We ran r2SCAN on the point defect Ge_Se in chalcopyrite AgAlSe₂ (I4̄2d, No. 122) (substituted fraction x = 1/16) and found that its calculated energy gap between occupied and unoccupied states is 0.659 eV.
When Bi substituting for Ta in 3R-TaSe2 (R3m) (6.25% Bi) is calculated with r²SCAN+D3(BJ), the average DOS within approximately ±0.4 eV of the Fermi level is 0.475 states/eV per atom.
We ran PBEsol on a (100) slab of HfCoSi (I4/mmm, No. 139) (thickness t = 9.2 Å) and found that its workfunction is 4.3 eV.
When Na5HCl4 (I4/mmm) is calculated with WC, the lowest zone-center optical phonon frequency (negative if imaginary) is 23.76 cm⁻¹.
We ran r²SCAN+rVV10 on a (010) slab of RbTlAu₂I₄ (I222, No. 23) (thickness t = 8.5 Å) and found that its calculated band gap Eg is 2.8 eV.
When the point defect Sb_Ge in MgSc₂GeO₆ (R3, No. 146) (25% Sb doping) is calculated with CAM-B3LYP (remark: doubtful), the calculated largest energy gap near the Fermi level is 4.214 eV.
We ran r2SCAN on FeRh₂Sn (I4/mmm, No. 139) and found that its a is 4.133 Å and its unit-cell parameter c is 6.991 Å. In the lab, it shows a = 4.15, c = 6.912 Å (tetragonally distorted Heusler, 293 K).
When the point defect V_Bi⁰ in K₄CdBi₂ (R3̄m, No. 166) (simulation box of 28 atoms) is calculated with MS-B86bl (remark: doubtful: the moment doesn't fit the electron count, so bands are partly filled on this k-mesh), the net magnetic moment of the simulation cell (spin only) is 0.750 μB and the largest local spin magnetic moment μ_spin is 0.015 μB.
We ran r2SCAN on the (010) surface of Zr3MoC2N2 (Cm) (6.4 Å film) and found that its workfunction is 3.1 eV.
When the point defect Cr_Ga in corundum-type Ga₂O₃ (substituted fraction x = 1/16) is calculated with TASK, the net magnetic moment of the simulation cell (spin only) is 3 μB and the largest local spin magnetic moment μ_spin is 3.051 μB.
We ran PET-OMat-S (machine-learned potential) on TiTa5NiPt (Pmm2) and found that its Hill shear modulus is 77.60 GPa, its Hill-averaged Young's modulus is 205.1 GPa, its maximum zone-centre vibrational frequency of the computational cell is 307.6 cm⁻¹, its E_mix (ref. TiTa₅Pt₂ and TiTa₅Ni₂, both P4̄m2) is 9.450 meV atom⁻¹, its Poisson's ratio (Voigt–Reuss–Hill average) is 0.321 and its longitudinal sound velocity vl (polycrystalline) is 4.437 km/s.
We ran PBEsol on the point defect V_As⁰ (next to 3 Al and 1 In) in InAl₂As₃ (Cmc2₁, No. 36) (supercell size: 36 atoms, reference: pure elements) and found that its E_form is 3.5 eV.
We ran r2SCAN on Sn₂Te₅ (C2/m, No. 12) and found that its a is 14.61 Å, its unit-cell edge length b is 4.317 Å, its unit-cell parameter c is 9.915 Å, its density ρ is 5.637 g/cm3, its mean NN distance is 2.879 Å and its conventional unit cell angle β is 124.5 °.
We ran PBEsol on Ti₅B₃Si₂ (C2/m, No. 12) and found that its cell volume per atom is 13 A^3/atom.
When Mo₃Co₂PtAl₂ (Pm, No. 6) is calculated with optB88-vdW, the average DOS within approximately ±0.4 eV of the Fermi level is 0.929 states/eV per atom.
When Mg₄ZnSTeSe₃ (P1, No. 1) is calculated with PBEsol, the threshold energy for strong absorption (10 per micrometer) is 3.469 eV, the reflectance (589 nm) is 20.59 %, the optical constant n at 589 nm is 2.662, the imaginary part of the refractive index at 589 nm is 0.003, the optical constant n at 193 nm is 2.088 and the imaginary part of the refractive index at 193 nm is 1.912.
When Si substituting for Ge (4-fold site) in Sr2AgGa4Ge3 (C222) (1 in 9) is calculated with MACE-MPA-0 (machine-learned potential) (remark: doubtful), the ΔE_sub is 0.3 eV.
When the point defect V_Ge⁰ (site 2 of 2) in LuGe₂TaO₈ (I4̄, No. 82) (simulation box of 24 atoms) is calculated with HSE06, the mean outward relaxation of the nearest neighbours around the defect is 0.170 Å and the largest host-atom relaxation distance is 0.196 Å.
When Ti₂Br₃ClI₂ (Pm, No. 6) is calculated with r²SCAN+D3(BJ) (remark: doubtful: it includes the strain energy of another functional's geometry), the E_mix (ref. TiBr₂I and TiCl₂I, both Cmcm) is -6.559 meV atom⁻¹.
When In substituting for Ge in Co2Ge (P4/nmm) (1 in 8) is calculated with HSE06 (remark: doubtful), the ΔE_sub is 0.9 eV.
We ran r²SCAN+SOC on the point defect V_Ag⁰ (site 2 of 3) in Sr₂Ag₄ZnSn₃ (P4̄m2, No. 115) (supercell size: 30 atoms, reference: pure elements) and found that its E_form is 0.7 eV.
When the point defect Pd_Ru in skutterudite NdRu₄Sb₁₂ (25% Pd doping) is calculated with rMS-RPBEl, the average DOS within approximately ±0.4 eV of the Fermi level is 0.370 states/eV per atom, the spin polarization ratio near the Fermi energy is 36.01 %, the net magnetic moment of the simulation cell (spin only) is 3.775 μB and the largest local spin magnetic moment μ_spin is 3.189 μB.
When Fe substituting for Cr in MgCrF6 (R-3) (1 in 4) is calculated with r²SCAN+rVV10, the calculated largest energy gap near the Fermi level is 1.495 eV and the calculated energy gap between occupied and unoccupied states is 0.000 eV.
When Fe2Co2Al7 (C2/m) is calculated with PET-OMat-S (machine-learned potential), the Hill shear modulus is 69.43 GPa, the Hill-averaged Young's modulus is 176.8 GPa, the Poisson's ratio (Voigt–Reuss–Hill average) is 0.273, the longitudinal sound velocity vl (polycrystalline) is 6.846 km/s, the transverse elastic wave velocity in the polycrystal is 3.826 km/s and the Debye temperature derived from elastic moduli is 535.0 K.